Computed values

crystal  symmetry  theory  remark  ΔE_f [eV per atom]
GaZnHf  P6_3/mmc  PET-OMat-S (machine-learned potential)  -  -0.4
Ti6CSe2  C2/m  rMS-RPBEl  doubtful: it includes the strain energy of another functional's geometry  -0.8
GaAu2Mg  Fm-3m  TM  -  -0.3
RhCo  P4/nmm  MACE-MPA-0 (machine-learned potential)  -  0.1
Re6Fe7  R-3m  r2SCAN  doubtful: it includes the strain energy of another functional's geometry  0.1
PtNiRu2Si2  P4/mmm  PBEsol  -  -0.4
YSb2O4Cl  P4/mmm  HSE06  -  -2.1
Ni6Ti2B  Fm-3m  r2SCAN  -  -0.3
AgCo2Ta2  P4/mbm  HSE06  -  0.2
SnBi3Ag12  P4/mmm  PET-OMat-S (machine-learned potential)  -  0.0
In7As3Bi4  R3m  HSE06  doubtful: it includes the strain energy of another functional's geometry  -0.1
GaInAsSb  Pmmn  HSE06  doubtful: it includes the strain energy of another functional's geometry  0.0
TiMo2HfO8  P2/m  r2SCAN  -  -2.8
Li2NbVS4  P-6m2  HSE06  doubtful: it includes the strain energy of another functional's geometry  -1.4
NiCo3Fe4  I4/mmm  BEEF-vdW  doubtful: it includes the strain energy of another functional's geometry  0.0
Nb2Al2C3  C2/m  r2SCAN  -  -0.1
Zn3Sc2Si  Fmmm  PBEsol  -  -0.5
AlGaRh2V2  P-6m2  LAK  doubtful: it includes the strain energy of another functional's geometry  -0.5
IrMnO4  P2_1  r²SCAN+D3(BJ)  doubtful  -1.3
MgGeSbAs  P1  r2SCAN  -  -0.2
CuV5Si2  P-4m2  PET-OMat-S (machine-learned potential)  -  -0.3
Pb3GaPd2  Fmm2  PBEsol  -  -0.2
Ge8S5SeTe2  P2/m  MACE-MPA-0 (machine-learned potential)  -  -0.1
Cu4HfSc5  P4/mmm  PBEsol  -  -0.2